{"formula": "Cu substituting for Si at the coincidence interface of tetragonal WSi2(110) with Ta-terminated WC-type TaN(0001)", "case": "one solute atom per 0.71 nm², matched at 4:9 surface cells, rotated by 0.2°, TaN strained by 3.1% and 2.3%", "xc": "r²SCAN", "remark": "not checked against measurements; an idealized interface, with no sites tried inside the TaN; the host has moments that may be an artifact; the conductor would break within itself first", "bulk-to-free-surface segregation energy of a substitutional solute, bulk WSi₂ to WSi₂ fracture surface (negative ⇒ segregation favoured) [eV]": -0.44}
{"formula": "dissociation of adsorbed CH₃CH(CH₃)OH into adsorbed CH₃CH(CH₂)OH and H on CH₂CHCHCH₂-precovered Ru(0001) (2.0 CH₂CHCHCH₂ per nm²)", "case": "1.02 nm² cell", "xc": "harmonic transition-state theory on rev-vdW-DF2", "remark": "this method missed its lab check on clean surfaces' barriers; may be too fast, as any rise to the separated fragments isn't counted", "log10 of the rate constant of the forward reaction in s⁻¹ at 200 °C": 5.2, "log10 of the rate constant of the forward reaction in s⁻¹ at 300 °C": 6.5, "log10 of the rate constant of the forward reaction in s⁻¹ at 400 °C": 7.4}
{"formula": "rutile O₂Sn", "case": "Ga_Sn–Ga_Sn center, charge -1, spin 1/2, about Cs symmetry, nucleus: Sn with 6 O at 2.06 to 2.08 Å, 4.68 Å from the atom with the most spin", "xc": "PBEsol on HSE06 geometries", "remark": "the isotropic part lacks core polarization", "¹¹⁹Sn isotropic hyperfine parameter [MHz]": 36.1, "axial component b of the tin-119 hyperfine tensor (A∥ = A_iso + 2b) [MHz]": 0.56}
{"formula": "gas-phase dissociative electron attachment e⁻ + V(NtBu)I3 → V(NtBu)I2⁻ + I", "xc": "ωB97M-V//ωB97X-D3(BJ)", "remark": "not checked against measurements; far from the other functionals; the double hybrid and the other functionals disagree", "thermochemical threshold E_th(0 K) [eV]": -0.92}
{"formula": "monoclinic O₂Zr", "case": "Mg_Zr–Nb_Zr center, charge -1", "xc": "r²SCAN", "remark": "such values missed their lab check", "initial-state O 1s core-level shift ΔE_B with respect to the perfect crystal for the atom at 0.5 Å from the defect centre [eV]": 0.36, "initial-state O 1s core-level shift ΔE_B with respect to the perfect crystal for the atom at 2.3 Å from the defect centre [eV]": 0.16, "O 1s binding energy shift from the defect-free crystal in the initial-state approximation, for one atom 2.5 Å from the defect centre (lower value of 2 site types at this distance) [eV]": -0.59, "O 1s BE shift vs. defect-free bulk in the initial-state approximation (single atom 2.5 Å from the defect centre, higher-valued of 2 environments at this distance) [eV]": 0.24, "initial-state O 1s core-level binding energy shift relative to pristine bulk for an atom 2.9 Å from the defect center (3rd highest value among 3 inequivalent site types at that distance) [eV]": -0.69, "initial-state O 1s core-level binding energy shift relative to the pristine crystal for an atom 2.9 Å from the defect center (2nd highest value among 3 inequivalent site types at that distance) [eV]": -0.54}
{"formula": "otherwise H-saturated Si(110) surface", "case": "band of the symmetric Ge-H stretch of GeH3 bonded to Si (mixed with the symmetric Ge-H stretch of GeH3 bonded to Ge; one mode per cell) at the reacting site after the step Ge2H6(g) → GeH3* + GeH3* (at two bonded surface atoms (bare Si and bare Ge)), 1.3 nm² cell", "xc": "GGA-PBEsol", "remark": "not checked against measurements; the product may have lower forms", "IR band intensity per simulation cell (electric field along the surface normal) [km/mol]": 9.9}
{"formula": "reactant complex of the gas-phase insertion WH2Cp2 + GeH2 → WH(GeH3)Cp2", "case": "singlet", "xc": "PW6B95-D3(BJ)//ωB97X-D3(BJ)", "remark": "not checked against measurements", "H − H(separated reactants) at 298 K [kJ mol⁻¹]": -98.6}
{"formula": "amorphous gallium-zinc oxide (5:1 Ga:Zn)", "case": "Ga atom (bonded to 4 O; 3.33 Å from the defect) at an O vacancy (charge +2; the missing O was bonded to 3 Ga; nearest metals Ga at 2.2 Å, Ga at 2.5 Å, Ga at 2.6 Å, Ga at 3.1 Å and Zn at 3.1 Å)", "xc": "r²SCAN", "remark": "not checked against measurements; a learned potential made the glass; without the cell's charged background, about 0.2 eV higher per unit of positive charge; with the core hole its sign may differ", "Ga 1s BE shift (initial state only) vs. mean Ga BE of the defect-free film [eV]": 0.38, "change in the atom's initial-state Ga 1s binding energy on introducing the defect [eV]": 0.23}
{"formula": "calcium and titanium co-doped AlN, hexagonal BN-like polymorph with planarity enforced, 16.7% and 16.7% of cation sites respectively", "case": "clamped to the wurtzite phase's (0001) plane at +1% biaxial strain, one quasi-random Al32Ca8Ti8N48 cell", "xc": "GGA-PBEsol", "remark": "not checked against measurements", "ΔE vs. wurtzite film [meV per formula unit]": 228.1}
{"formula": "volume diffusion of hydrogen in rhodium", "xc": "RPBE+D4", "remark": "the same calculation in r2SCAN missed its lab check", "Q = E_f + E_m (E_f = 0 if no defect must form) [eV]": 0.50}
{"formula": "4H-SiC", "sg": "P63mc", "case": "C on Si's site next to vanadium (V, which isn't a vacancy) on Si's site, 4H polytype, charge -1, C1 symmetry", "xc": "r²SCAN", "remark": "the defect has a further local mode, which wasn't calculated", "⟨d(C–C)⟩ over 2 C neighbors of the defect C (96-site cell, single k-point) [Å]": 1.637, "net spin magnetic moment [Bohr magnetons]": 2}
{"formula": "rock salt Al0.67Sc0.33N with C on 2.08% of the anion sites and O on 2.08% of the anion sites", "case": "stress-free, one quasi-random Al32Sc16CN46O cell", "xc": "GGA-PBEsol", "remark": "not checked against measurements", "a lattice parameter [Å]": 4.215}
{"formula": "bixbyite O₃Y₂", "case": "Ca_Y–Hf_Y center, charge -1, spin 1/2, on the Y site with 6 O at a mean 2.28 Å and the Y site with 6 O at a mean 2.28 Å, about C1 symmetry, nucleus: Y with 6 O at 2.24 to 2.38 Å, 3.79 Å from the atom with the most spin", "xc": "PBEsol on HSE06 geometries", "Voronoi spin population of the atom [electrons]": 0.118}
{"formula": "Si–Si bond rupture by HF in an aqueous medium for silicon modeled as SiH₃-SiH₃", "case": "1 further explicit water, etchant at 1 mol/L, direct path with no adduct", "xc": "DLPNO-CCSD(T)/CBS//B3LYP-D4 plus ωB97M-V/SMD solvation", "remark": "this method missed its lab check; a structure keeps a stray imaginary mode", "ΔG‡ relative to separated reactants (Si-F forming, Si-Si breaking, 2 H transfers, 25 °C) [kJ mol⁻¹]": 160.4}
{"formula": "hydroxylated monoclinic HfO₂(-111) surface (terminal OH 2.3 nm⁻², bridging OH 2.3 nm⁻²) after adding HF at 6.1 nm⁻²", "case": "recoil ejection of H2O from the surface, kick along the outward normal to the group H2O as a whole, which has no covalent bonds to the surface and whose O is outermost, 1.31 nm² cell at 0 K, one trajectory after a recoil of 0.8847 eV", "xc": "r2SCAN molecular dynamics", "remark": "may be off, as the trajectory didn't conserve energy well", "Δz(H₂O, t = 17.8 fs) [Å]": 0.53, "Δz(H₂O, t = 37.3 fs) [Å]": 1.02, "Δz(H₂O, t = 61.3 fs) [Å]": 1.52, "Δz(H₂O, t = 91.3 fs) [Å]": 2.02}
{"formula": "short-circuited capacitor of tetragonal P4mm PbZr₀.₅Ti₀.₅O₃(001) with TiN(001) electrodes", "case": "16 cation planes thick, ending in (Zr,Ti)O2 below and PbO above, ordered alloy, rock-salt TiN strained to fit the film, abrupt single-domain model, at the top electrode", "xc": "PBEsol with a finer k-mesh on r2SCAN+rVV10 geometries", "remark": "the same calculation in r2SCAN+rVV10 missed its lab check; the electrode is strained by up to 5.5%; sensitive to spin; a band edge may be pinned at the Fermi level; carriers spilled into the film in r2SCAN+rVV10, so barriers and fields reflect a pinned band edge, not the interface; electrons in the film probably pin an interface's barrier; includes any change in the interface's bonding", "electron barrier with polarization pointing away from the electrode minus that with it pointing toward the electrode [eV]": -0.15}
{"formula": "h-BN", "sg": "P63/mmc", "case": "B on N's site, net spin 0 μB at charge 0 and 1 μB at charge -1", "xc": "DD-r2SCAN", "mass-weighted atomic displacement between the relaxed 0 and -1 charge states [amu^½ Å]": 1.17, "peak atomic displacement for the 0/-1 charge-state pair [Å]": 0.21}
{"formula": "the gas-phase abstraction Co(acac)2 + OH → Co(CH3C(O)CHC(CH2)O)(acac) + H2O", "case": "acac: acetylacetonate", "xc": "transition-state theory with Eckart tunneling on r2SCAN-D4//ωB97X-D3(BJ)", "remark": "not checked against measurements", "log₁₀[k_∞(100 °C)/(cm³ molec⁻¹ s⁻¹)]": -9.3, "log₁₀[k_∞(200 °C)/(cm³ molec⁻¹ s⁻¹)]": -9.6, "log₁₀[k_∞(300 °C)/(cm³ molec⁻¹ s⁻¹)]": -10.0, "log₁₀[k_∞(400 °C)/(cm³ molec⁻¹ s⁻¹)]": -10.3}
{"formula": "the reaction 1/2 [NiCl2]2(g) + 5/2 SiH4(g) → NiSi2(s) + 1/2 SiCl4(g) + 5 H2(g)", "xc": "RPBE//rev-vdW-DF2", "remark": "this method missed its lab check, putting depositions too far uphill", "electronic energy change of the reaction, ΔE [eV]": -2.96, "reaction free energy at 200 °C with each gas at 1 bar [eV]": -4.04, "reaction free energy at 300 °C with each gas at 1 bar [eV]": -4.23, "reaction free energy at 400 °C with each gas at 1 bar [eV]": -4.44}
{"formula": "amorphous Ga-Zn oxide (Ga:Zn = 2:1)", "case": "Ga atom (bonded to 4 O; 3.55 Å from the defect) at an O vacancy holding two H (charge +2; as one H on metal and a hydroxyl; the missing O was bonded to 2 Ga and 1 Zn; nearest metals Ga at 1.7 Å, Zn at 2.0 Å, Ga at 2.5 Å, Zn at 2.9 Å and Ga at 3.1 Å)", "xc": "LAK on r2SCAN geometries", "remark": "such values missed their lab check; a learned potential made the glass; includes a lasting rearrangement of the glass", "⁷¹Ga quadrupolar coupling constant C_Q [MHz]": 9.8}
{"formula": "gaseous TiCpBr3", "case": "name: tribromo(cyclopentadienyl)titanium", "xc": "G0W0@ωB97X-D3(BJ)//ωB97X-D3(BJ)", "remark": "not checked against measurements", "negative of the energy of occupied level 7 relative to vacuum, counted from the highest, degenerate levels grouped [eV]": 14.2, "negative of the energy of occupied level 8 relative to vacuum, counted from the highest, degenerate levels grouped [eV]": 14.6, "negative of the energy of occupied level 9 relative to vacuum, counted from the highest, degenerate levels grouped [eV]": 14.9, "negative of the energy of occupied level 10 relative to vacuum, counted from the highest, degenerate levels grouped [eV]": 18.6, "negative of the energy of occupied level 11 relative to vacuum, counted from the highest, degenerate levels grouped [eV]": 19.1, "negative of the energy of occupied level 12 relative to vacuum, counted from the highest, degenerate levels grouped [eV]": 23.4}
{"formula": "rutile GeO2 (P42/mnm) with Cl on 2.08% of the O sites (1.5×10²¹ cm⁻³)", "case": "periodic array of neutral dopants, at the undoped r2SCAN lattice, no spin-orbit coupling", "xc": "HSE06 on r2SCAN geometries", "remark": "not checked against measurements", "impurity potential seen by electrons 1.54 eV from E_C at a crystal momentum transfer of 0.73 Å⁻¹ (rms matrix element × V_cell) [eV Å³]": 77}
{"formula": "(Li, Hf)-codoped GaN in the rocksalt structure (2.08% and 4.17% of cation sites, respectively)", "case": "stress-free, one quasi-random Ga45Hf2LiN48 cell", "xc": "r2SCAN+rVV10", "effective coordination of Ga atoms": 5.9, "mean bond length at Ga sites [Å]": 2.107, "effective coordination of Li atoms": 6.0, "mean bond length at Li sites [Å]": 2.220, "effective coordination of Hf atoms": 6.0, "mean bond length at Hf sites [Å]": 2.158}
{"formula": "clean W(110) surface after addition of 21.2 F/nm²", "case": "recoil ejection of F from the surface, kick along the outward normal to the F atom, which has 1 F-W bond to the surface and is outermost, 0.85 nm² cell at 0 K, one trajectory after a recoil of 6.779 eV", "xc": "r2SCAN molecular dynamics", "restoring force on the fluorine atom at t = 6.86 fs [eV/Å]": 4.73, "restoring force on the fluorine atom at t = 15.55 fs [eV/Å]": 3.19, "restoring force on the fluorine atom at t = 27.18 fs [eV/Å]": 1.48, "restoring force on the fluorine atom at t = 39.39 fs [eV/Å]": 0.73, "restoring force on the fluorine atom at t = 56.79 fs [eV/Å]": 0.33}